formula	space group	case	theory	remark	result	experiment
Pt8Sn	I4/mmm	-	DFT-r2SCAN	-	average DOS within approximately ±0.4 eV of the Fermi level 0.893 states/eV per atom	-
Nb2Co7	-	(001) slab, thickness of about 12 Å, with substitution of the outermost Co by Ni	WC	-	workfunction 4.62 eV	-
Rb2PdO2(010) slab	Immm, No. 71	film 12.3 angstroms in thickness	DFT-HSE06	-	computed min. direct gap 1.844 eV	-
HfSnPt2Se8	P-1, No. 2	substitutional tantalum on the tin site, substituted fraction x = 1/4	rev-vdW-DF2	-	average DOS within approximately ±0.4 eV of the Fermi level 0.209 states/eV per atom	-
Ta2MoN3	P-6m2, No. 187	-	SCAN+rVV10	doubtful: it includes the strain energy of another functional's geometry	formation energy from the elements -1.01 eV per atom	-
In6N5As	P3m1	neutral N vacancy (site 2 of 5), 36-atom cell	TM	-	computed E_gap (HOMO-LUMO) 0.000 eV	-
GaGeS3	P-31m, No. 162	-	r2SCAN+D3(BJ)	-	onset of the high-absorption region (α ≥ 10/μm) 2.401 eV; reflectivity at 589 nm 29.13 %; refractive index at 589 nm 3.345; extinction coefficient at 589 nm 0.012; refractive index at 193 nm 2.522; extinction coefficient at 193 nm 1.962	-
SrAsO3	C2/m, No. 12	-	PBEsol+D3	doubtful: it includes the strain energy of another functional's geometry	formation energy from the elements -2.08 eV per atom	-
AlGa5Si6P6	Cm, No. 8	-	DFT-r2SCAN	-	hole conductivity effective mass (directional harmonic mean) 0.283 m₀; excess enthalpy over a mechanical mixture of R3m AlSiP and R3m GaSiP -2.656 meV/atom	-
Cu2O	Cmcm, No. 63	-	DFT-HSE06	-	computed min. direct gap 2.505 eV	Cu2O (cuprite, Pn-3m): band gap 2.1 eV
Mo7Ag	P4/mmm, No. 123	neutral missing silver atom, supercell size: 32 atoms	DFT-HSE06	-	average DOS within approximately ±0.4 eV of the Fermi level 0.664 states/eV per atom	-
CdHg2SeTe2	Imm2, No. 44	neutral native tellurium interstitial, supercell size: 30 atoms	rev-vdW-DF2	-	computed E_gap (HOMO-LUMO) 0.033 eV	-
CoPt3	Pmmm, No. 47	-	DFT-HSE06	-	average DOS within approximately ±0.4 eV of the Fermi level 0.556 states/eV per atom; spin polarization near the Fermi level -20.97 %; shear modulus (VRH average) 78.48 GPa; Hill-averaged Young's modulus 210.9 GPa; maximum site-projected spin moment 2.500 μB; Poisson's ratio from the Hill-averaged bulk and shear moduli 0.344	CoPt3 (Cu3Au type, Pm-3m): ordered moment 1.64 μB (for Co, atomically ordered)
RuPt5Pd4(101) slab	P4/mmm, No. 123	film 10.8 angstroms in thickness	N12	doubtful: it includes the strain energy of another functional's geometry	surface formation energy 2.07 J/m²	-
MnNiSn	F-43m, No. 216	-	PBEsol+DMFT	-	max. long-lived d moment (PM state) 3.607 μB; largest instantaneous d-electron local moment 3.752 μB	-
orthorhombic SrCuO2	-	substitutional selenium on the copper site, substituted fraction x = 1/8	DFT-r2SCAN	-	average DOS within approximately ±0.4 eV of the Fermi level 0.177 states/eV per atom	-
MgZrPtAg	F-43m	(110) surface, 4.6 Å film	DFT-HSE06	-	workfunction 4.06 eV	-
Co9B2Si4	I-42m, No. 121	neutral missing cobalt atom (4-fold site), 30-atom supercell, referenced to the pure elements	DFT-PBEsol	-	E_f 1.22 eV	-
ordered Ga0.875Al0.125Te0.5Se0.5	P3m1, No. 156	neutral selenium antisite on the gallium site (site 6 of 7), supercell size: 48 atoms	HISS	-	computed widest DOS gap near the Fermi level EF 0.571 eV; computed E_gap (HOMO-LUMO) 0.571 eV; total magnetization of the cell 1 μB; maximum site-projected spin moment 0.200 μB	-
BaSrSI2	P1, No. 1	-	rVV10	-	volume per atom 39.6 A^3/atom	-
La8PtAs3Te4	R-3m, No. 166	substitutional bromine on the tellurium site (site 1 of 2), substituted fraction x = 1/8	r2SCAN+SOC	-	average DOS within approximately ±0.4 eV of the Fermi level 0.602 states/eV per atom	-
KCr5Se8	C2/m, No. 12	neutral missing selenium atom (site 4 of 4), supercell size: 28 atoms	DFT-PBEsol	doubtful: it relaxed to a cell whose proportions differ from the given one's by over 8%	total magnetization of the cell 31.91 μB; maximum site-projected spin moment 3.283 μB	-
La3UAs4	Pm-3m, No. 221	-	DFT-PBEsol	-	total magnetic moment per atom 0.33 μ_B/atom	-
Ag15In4Sb	P4/mmm, No. 123	neutral missing indium atom (site 2 of 2), 40-atom supercell, referenced to the pure elements	DFT-r2SCAN	-	E_f 0.84 eV	-
Hf5MnFe4	P4/mmm	-	PET-OMat-S (machine-learned potential)	-	volume per atom 15.4 A^3/atom	-
SnGe6Se3Te4	Cm	-	r2SCANh	-	computed widest DOS gap near the Fermi level EF 0.644 eV; computed E_gap (HOMO-LUMO) 0.644 eV	-
In2AlAs2Sb(010) slab	Cm, No. 8	film 8.6 angstroms in thickness	TASK	-	ionisation energy 5.12 eV	-
LiZrMn2Se6	P-3m1, No. 164	neutral missing selenium atom (next to 3 Zr), 30-atom supercell, referenced to the pure elements	DFT-HSE06	doubtful: it includes the strain energy of another functional's geometry	E_f 3.03 eV	-
MoInO4	C2/c, No. 15	-	DFT-PBEsol	-	average DOS within approximately ±0.4 eV of the Fermi level 0.397 states/eV per atom	-
CsReF6	R-3, No. 148	substitutional chlorine on the fluorine site, substituted fraction x = 1/18	DFT-r2SCAN	-	total magnetization of the cell 6 μB; maximum site-projected spin moment 1.654 μB	-
Pd2Bi2TeSe	P21	-	PET-MAD-S 1.6 (machine-learned potential)	-	formation energy from the elements -0.38 eV per atom	-
Ag2TlAsS4(010) slab	I222, No. 23	film 6.8 angstroms in thickness	DFT-HSE06	doubtful	surface formation energy 0.13 J/m²	-